Simulation summary

ReB (space group Pnma, no. 62) / PBEsol / calculated band gap: 0.00 eV
BaPbC4N4S4 (space group C2) / WC / calculated band gap: 2.82 eV
GaAl2PAs2 (space group I-4m2, no. 119), (001) biaxial strain, ε = +1.2% / HSE06 / calculated band gap: 2.04 eV
Sc2Ir3Ga (space group R-3m, no. 166) / r²SCAN / calculated band gap: 0.00 eV
KNa2Au3SbAs (space group R3m, no. 160) / HSE06 / calculated band gap: 0.60 eV
Ni2CuGa3 (space group P-3m1, no. 164) / HSE06 / calculated band gap: 0.00 eV
Si3C (space group P63mc, no. 186), same cell size and shape as Ge3C / r²SCAN / calculated band gap: 0.00 eV
CdYAsSe (space group R3m) / WC / calculated band gap: 0.77 eV